DFT results

Crystal & System & Functional & Remark & E$_{pen}$ through the adlayer (relative to the gas phase) [eV] \\
\hline
SiH$_3$N(CH$_3$)$_2$ on the CH$_3$-modified NbSi$_2$(10$\bar{1}$2) slab (silicon termination, initial CH$_3$ surface density 7.8 per nm²) & slab area 1.53 × 10⁻¹⁴ cm² per cell & r2SCAN+rVV10//rev-vdW-DF2 & may include a further rebuilding of the surface; a rough estimate, and no saddle; the path's top lies elsewhere & 0.38 \\
Al(CH3)3 adsorbed on Al-terminated γ-TiAl(110) precovered with 6.6 I per nm² & 1.37 nm² cell & RPBE//rev-vdW-DF2 & may include a further rebuilding of the surface; a rough estimate, and no saddle & 3.60 \\
I-precovered (5.9 atoms/nm²), Si-terminated C54-TiSi$_2$(111) with adsorbed Si$_2$H$_6$ & slab area 1.36 × 10⁻¹⁴ cm² per cell & optB88-vdW//rev-vdW-DF2 & the layer has a lower arrangement that the search missed; a rough estimate, and no saddle & 0.05 \\
H$_2$* on NH-precovered Ru(0001), 9.8 NH nm⁻² & slab area 1.02 × 10⁻¹⁴ cm² per cell & rev-vdW-DF2 & a rough estimate, and no saddle & 0.31 \\
Al(CH3)2Cl adsorbed on Al-terminated RuAl(100) precovered with 11.2 CO per nm² & 1.07 nm² cell & r2SCAN+rVV10//rev-vdW-DF2 & a rough estimate, and no saddle & 2.34 \\
adsorbed H$_2$ on the mixed Ru/Si-terminated (110) surface of CsCl-type RuSi with a precoverage of 15.4 F atoms per nm² & slab area 0.97 × 10⁻¹⁴ cm² per cell & r2SCAN+rVV10//rev-vdW-DF2 & the layer has a lower arrangement that the search missed; the search may have missed a lower arrangement of the layer; may include a further rebuilding of the surface; the layer is metastable; a rough estimate, and no saddle & 0.89 \\
adsorbed Ni(CO)$_4$ on the Ni-terminated δ-phase Ni$_2$Si(100) slab (lattice parameters b < a < c) with a preadsorbed CH$_3$ coverage of 5.7 nm⁻² & slab area 1.05 × 10⁻¹⁴ cm² per cell & r2SCAN+rVV10//rev-vdW-DF2 & a rough estimate, and no saddle; the path's top lies elsewhere & 0.05 \\
MoOCl$_4$* on CO-precovered Mo(110), 10.7 CO nm⁻² & slab area 1.12 × 10⁻¹⁴ cm² per cell & r2SCAN+rVV10//rev-vdW-DF2 & a rough estimate, and no saddle; the path's top lies elsewhere & 0.32 \\